Crystal & Space group & System & Method & Remark & Mean radial displacement of the defect's first coordination shell (positive outward) [angstrom] & Maximum host-atom displacement [angstrom] \\
\hline
AuTi$_{4}$C$_{2}$Sb & P$\bar{6}$m2 & neutral gold vacancy (VAu), 32 atoms/cell & r2SCAN & - & 0.004 & 0.047 \\
ZnCd$_{2}$Mg$_{3}$Te$_{6}$ & P$\bar{4}$m2 & neutral zinc-on-magnesium antisite (ZnMg) (site 2 of 2), 48 atoms/cell & r2SCAN & - & -0.111 & 0.120 \\
Ga$_{2}$In$_{4}$Se$_{5}$S & P3m1 & neutral gallium-on-indium antisite (GaIn) (site 1 of 4), 36 atoms/cell & r²SCAN+D3(BJ) & - & -0.165 & 0.170 \\
MoW$_{4}$Ta$_{3}$ & R3 & neutral molybdenum vacancy (VMo), 32 atoms/cell & r2SCAN & - & 0.020 & 0.080 \\
ZrI3 & P-31m & neutral Zr vacancy, 24-atom cell & r²SCAN+D3(BJ) & - & -0.093 & 0.370 \\
Bi$_{2}$Pd$_{5}$ & P$\bar{1}$ & neutral palladium vacancy (VPd) (site 3 of 4), 28 atoms/cell & r2SCAN & - & -0.020 & 0.059 \\
Bi$_{4}$Ni$_{4}$Zr$_{2}$Hf & Fmm2 & neutral nickel vacancy (VNi), 33 atoms/cell & r2SCAN & - & -0.045 & 0.075 \\
Ni$_{3}$Ti$_{3}$Ge$_{2}$Si & P$\bar{6}$2m & neutral germanium vacancy (VGe), 27 atoms/cell & r2SCAN & - & -0.116 & 0.221 \\
Cd5SSe4 & I-4 & neutral Cd vacancy (next to 1 S and 3 Se), 30-atom cell & r2SCAN & - & -0.135 & 0.170 \\
Ni$_{8}$Zr$_{3}$Mg & Cm & neutral magnesium-on-nickel antisite (MgNi) (site 4 of 4), 36 atoms/cell & r2SCAN & - & 0.041 & 0.130 \\
Cr$_{3}$CAs & Cmcm & neutral chromium-on-arsenic antisite (CrAs), 30 atoms/cell & PBEsol & not the ground state & -0.034 & 0.173 \\
Sr$_{2}$PAt & R$\bar{3}$m & neutral strontium vacancy (VSr), 28 atoms/cell & r2SCAN & - & 0.121 & 0.124 \\